## MgMo2Ni2Rh (space group #107)
r2SCAN results
theoretical density: 8.859 g/cm³
avg. NN distance rNN: 2.627 Å
lattice parameter along the a axis: 3.832 Å
c lattice constant: 22.29 Å
mean Rh–neighbor distance (12 nearest neighbors): 2.698 Å
mean Ni–neighbor distance (12 nearest neighbors): 2.675 Å

## V4C3 (space group #65), v_V^{0} center (5-fold site), calculated in a cell of 28 atoms
v2-sregTM results
density of states within about 0.4 eV of the Fermi energy: 0.547 states/eV per atom

## Y3PtGa3Sn2 (space group P31m)
MS-PBEl results
density of states within about 0.4 eV of the Fermi energy: 0.462 states/eV per atom

## Ca3MgF8 (space group #221)
HLE16 results
electron effective mass: 1.30 m₀

## MnNiSn (space group F-43m), (110) surface, 6.1 Å film
PBEsol results
remark: doubtful
spin polarization P close to the Fermi level: -28.63 %

## TaNb3Pt5 (space group Imm2)
vdW-DF-cx results
remark: doubtful: it includes the strain energy of another functional's geometry
Ta4Pt5–Nb4Pt5 mixing energy (I4/mmm endmembers as reference): -1.232 meV atom⁻¹

## Fe2As2SbP (space group #12)
HSE06 results
remark: doubtful: it includes the strain energy of another functional's geometry
FeAsP–FeAsSb mixing energy (P2/m endmembers as reference): -16.86 meV atom⁻¹

## (010)-oriented Ca2PtAu surface (space group #11), 6.6 Å thick film
r2SCAN results
avg. NN distance rNN: 2.881 Å
extent of the slab's atomic coordinates along the surface normal: 4.356 Å
min. internuclear distance: 2.777 Å

## (11-20)-oriented AgAuAl2O4 surface (space group #187), 4.3 Å thick film
r2SCAN results
avg. NN distance rNN: 1.865 Å
extent of the slab's atomic coordinates along the surface normal: 3.096 Å
min. internuclear distance: 1.752 Å

## Hf2TiRu6Fe3C3 (space group #12)
vdW-DF2 results
remark: doubtful: it includes the strain energy of another functional's geometry
HfRu2FeC–TiRu2FeC mixing energy (P4/mmm endmembers as reference): 2.942 meV atom⁻¹

## chalcopyrite AgAlS2 (space group I-42d), B substituting for Al, 1 in 10
MS0 results
remark: doubtful: it includes the strain energy of another functional's geometry
substitution energy: 2.52 eV

## Mg7Sb (space group #187), In_Mg center (site 2 of 3), substituted fraction x = 1/42
HSE06 results
density of states within about 0.4 eV of the Fermi energy: 0.298 states/eV per atom

## Ir2CoAl4 (space group #166)
HSE06 results
calculated energy gap: 0.00 eV

## BaBOF3 (space group #14), S_F center (site 1 of 3), substituted fraction x = 1/24
OFR2 results
total magnetic moment per cell: 1 μ_B
maximum local spin moment: 0.517 μ_B

## ordered KTe0.5Se1.5 (space group #14), As_Se center (site 3 of 3), substituted fraction x = 1/12
HSE06 results
remark: doubtful
total magnetic moment per cell: 0.000 μ_B
maximum local spin moment: 0.000 μ_B

## In2AlBSb4 (space group Cm)
HSE06 results
remark: doubtful: it includes the strain energy of another functional's geometry
formation energy per atom: 0.07 eV per atom

## Sc4CuAg5 (space group #65)
HSE06 results
formation energy per atom: -0.26 eV per atom

## WReSSe3 (space group #31), two-dimensional (2D) nanosheet, 2 ML
HSE03+SOC results
remark: doubtful: the cells may differ in a second way, such as a distortion that only some of them made, so their differences needn't come from the stated change
WF: 4.37 eV

## Al2GeTe (space group I-42d), Bi substituting for Te, 1 in 10
r2SCAN results
lattice parameter along the a axis: 5.988 Å
c lattice constant: 11.98 Å
average distance from the dopant site to its 4 nearest neighbors: 2.733 Å
atomic volume change ΔΩ/Ω0: 0.337 %

## RhPt2 (space group #141)
PBEsol results
density of states within about 0.4 eV of the Fermi energy: 1.585 states/eV per atom

## BaSrAgCuO4 (space group #47)
PBEsol results
volume: 14.6 Å3/atom

## Zn2OSe (space group #122), As_Se center, substituted fraction x = 1/8
sX-LDA results
remark: doubtful
calculated widest DOS gap near the Fermi level EF: 0.465 eV

## (11-20)-oriented Pd2Te3 surface (space group #166), 8.2 Å thick film
r2SCAN results
avg. NN distance rNN: 2.616 Å
extent of the slab's atomic coordinates along the surface normal: 6.417 Å
min. internuclear distance: 2.570 Å

## Nb2MoGa2 (space group #127), O_i^{0} center, calculated in a cell of 30 atoms
r2SCAN results
largest host-atom relaxation distance: 0.196 Å

## CaPbTeS (space group #123)
HSE06 results
CaPbTe2–CaPbS2 mixing energy (P4/mmm endmembers as reference): 112.9 meV atom⁻¹

## Ca5N2S2 (space group C2/m)
r2SCAN results
volume: 20.6 Å3/atom

## MgPd2Ag6 (space group #12)
EAM (force field) results
volume: 16.9 Å3/atom

## Sc3PdNi2 (space group #123)
r2SCAN+rVV10 results
formation energy per atom: -0.63 eV per atom

## (110)-oriented ordered BeSe0.5Te0.5 surface (space group #122), 11.4 Å thick film
PBEsol results
surface energy σ: 0.55 J m⁻²

## Sc8Al3InSe4 (space group #166)
PBEsol results
volume: 20.8 Å3/atom

## Ba2LaTaO6 (space group #12), Nb_Ta center, substituted fraction x = 1/4
r2SCAN results
calculated widest DOS gap near the Fermi level EF: 3.864 eV
calculated occupied-unoccupied gap: 3.864 eV

## LaY5Al4 (space group #123), V_Al^{0} center (site 1 of 2), calculated in a cell of 40 atoms
PBEsol results
density of states within about 0.4 eV of the Fermi energy: 0.710 states/eV per atom